First-principles data

[DFT-r2SCAN] Y2Pd8As (space group P4/mmm): bare plasma frequency ωpl = 3.13 eV, r.m.s. Fermi speed = 5.59 ×10⁵ m/s, interconnect figure of merit ρλ = 32.8 ×10⁻¹⁶ Ω m², minimum plasma energy ħω_p = 1.65 eV, maximum Drude plasma frequency = 3.65 eV, ρλ along the most favorable axis = 25.6 ×10⁻¹⁶ Ω m²
[DFT-r2SCAN] tetragonal Ge1 V3 (space group P4/mmm, no. 123): bare plasma frequency ωpl = 3.22 eV, r.m.s. Fermi speed = 2.29 ×10⁵ m/s, interconnect figure of merit ρλ = 12.6 ×10⁻¹⁶ Ω m², minimum plasma energy ħω_p = 3.20 eV, maximum Drude plasma frequency = 3.26 eV, ρλ along the most favorable axis = 12.6 ×10⁻¹⁶ Ω m²
[DFT-r2SCAN] Sr4PdPt3 (space group Pmm2): bare plasma frequency ωpl = 1.29 eV, r.m.s. Fermi speed = 3.50 ×10⁵ m/s, interconnect figure of merit ρλ = 122 ×10⁻¹⁶ Ω m², minimum plasma energy ħω_p = 0.94 eV, maximum Drude plasma frequency = 1.59 eV, ρλ along the most favorable axis = 74.0 ×10⁻¹⁶ Ω m²
[DFT-r2SCAN] LiCaGe (space group Pnma): bare plasma frequency ωpl = 2.87 eV, r.m.s. Fermi speed = 3.44 ×10⁵ m/s, interconnect figure of merit ρλ = 21.9 ×10⁻¹⁶ Ω m², minimum plasma energy ħω_p = 2.15 eV, maximum Drude plasma frequency = 3.89 eV, ρλ along the most favorable axis = 12.4 ×10⁻¹⁶ Ω m²
[DFT-r2SCAN] orthorhombic Rh3 V2 (space group Immm, no. 71): bare plasma frequency ωpl = 5.33 eV, r.m.s. Fermi speed = 3.97 ×10⁵ m/s, interconnect figure of merit ρλ = 7.68 ×10⁻¹⁶ Ω m², minimum plasma energy ħω_p = 3.62 eV, maximum Drude plasma frequency = 6.71 eV, ρλ along the most favorable axis = 4.95 ×10⁻¹⁶ Ω m²
[DFT-r2SCAN] V7Sn (space group I4/mmm): bare plasma frequency ωpl = 3.00 eV, r.m.s. Fermi speed = 2.33 ×10⁵ m/s, interconnect figure of merit ρλ = 14.0 ×10⁻¹⁶ Ω m², minimum plasma energy ħω_p = 2.28 eV, maximum Drude plasma frequency = 3.31 eV, ρλ along the most favorable axis = 11.7 ×10⁻¹⁶ Ω m²
[DFT-r2SCAN] orthorhombic Pd6 Ti5 Zn1 (space group Immm, no. 71): bare plasma frequency ωpl = 2.64 eV, r.m.s. Fermi speed = 2.34 ×10⁵ m/s, interconnect figure of merit ρλ = 19.0 ×10⁻¹⁶ Ω m², minimum plasma energy ħω_p = 2.46 eV, maximum Drude plasma frequency = 2.73 eV, ρλ along the most favorable axis = 16.9 ×10⁻¹⁶ Ω m²
[DFT-r2SCAN] orthorhombic La1 Mg1 Pt1 Zn2 (space group Imm2, no. 44): bare plasma frequency ωpl = 5.16 eV, r.m.s. Fermi speed = 6.11 ×10⁵ m/s, interconnect figure of merit ρλ = 11.6 ×10⁻¹⁶ Ω m², minimum plasma energy ħω_p = 4.68 eV, maximum Drude plasma frequency = 5.39 eV, ρλ along the most favorable axis = 10.3 ×10⁻¹⁶ Ω m²